[r2SCAN+rVV10] Mo(110) with 3.6 F/nm² on the terrace, etch step *MoO2 + *F → MoO2F(g) (the Mo is an adatom, and takes F from the terrace), simulation cell with a 1.12 nm² cross-section parallel to the surface (remark: not checked against measurements; the open-shell product is less sure): ΔE to the separated products = 5.67 eV, energy change on desorption of the gaseous product = 4.84 eV, ΔE_des of the volatile product from its most stable adsorbed configuration located = 5.51 eV
[rev-vdW-DF2//r2SCAN+rVV10] α-cristobalite SiO2(101) with 4.9 Q3 silanols (single Si-OH) per nm², reaction O-Hf(C5H5)(NMe2)2* → O-Hf(C5H5)(NMeCH2)* + HNMe2 (hydrogen transfer between ligands; following O-H* + HfCp(NMe2)3 → O-Hf(C5H5)(NMe2)2* + HNMe2; the grafted Hf is bonded to one O of the surface), cell cross-section 1.63 nm² parallel to the surface (remark: not checked against measurements): reaction energy to separated products at the most favorable site found = 1.83 eV, ΔE_rxn (adsorbed products, before desorption) = 0.73 eV